Simulation summary

The S_Si–Niᵢ complex in c-Si (lowest-energy configuration for each charge state) was studied in HSE, where its formation energy change ΔE_form of the defect in charge state 0 for a -1.5% hydrostatic change in cell volume equals 25 meV, its formation energy change ΔE_form of the defect in charge state 0 for a +1.5% hydrostatic change in cell volume equals -29 meV, its change in defect formation energy at -2% biaxial strain in the (001) plane, most favorable orientation, charge state 0 equals -102 meV, its change in defect formation energy at +2% biaxial strain in the (001) plane, most favorable orientation, charge state 0 equals -269 meV, its formation energy at -1% strain under [110] uniaxial stress relative to the unstrained crystal, charge state 0, energetically most favourable orientation equals -40 meV and its formation energy at +1% strain under [110] uniaxial stress relative to the unstrained crystal, charge state 0, energetically most favourable orientation equals -157 meV. Within r2SCAN+rVV10 on rescaled rev-vdW-DF2 geometries, interstitial oxygen just below the scandium-terminated (010) surface of ScSi (axes c < a < b, the most weakly bound atom of an adsorbed layer of 10.3 O atoms/nm² (6 per cell), with the others left on the surface, most stable site 2.15 to 4.3 Å deep) (remark: the same calculation in rev-vdW-DF2 missed its lab check on pure metals; a whole plane shifted sideways, so it may depend on the slab's size; reference state: metastable, as a structure with a displaced host atom lies lower) is found to have an energy with respect to surface-adsorbed O of 0.49 eV. N on O's site next to N on O's site in ZrSiO4 in I41/amd (in its lowest form at each charge) was studied in r²SCAN (remark: not checked against measurements), where its V_rel (q = 0) equals 1.7 Å^3, its slope of the defect formation energy versus biaxial strain in the (001) plane (tensile positive) for charge state 0 equals 31 meV/%, its rate of change of the formation energy with uniaxial-stress tensile strain along [100], q = 0, lowest value over orientations equals -13 meV/% and its dE_f/dε for uniaxial stress ∥ [100] (ε > 0 in tension, q = 0, max. over orientations) equals 42 meV/%. Within RPBE ΔSCF on r2SCAN+rVV10 geometries, a surface Ta atom (bonded to 5 N, and to C of the adsorbate; 0.5 Å below the adsorbate-free surface's top heavy atom) beside reacted CH3F (split into CH3 (on Ta) and F (on Ta)) on TaN(100) (cubic, clean, distorted) (coverage = 0.65/nm2) (remark: its lab check passed, but had no case like this; the thin slab distorts; the surface is metastable, as it has a lower form; the slab is probably too thin, so it may be 0.4 eV off; its calibration, in a metal, may not carry over; other products may be lower) is found to have a Ta 4f7/2 binding energy (referenced to the Fermi level, calibrated to one measured line) of 23.61 eV.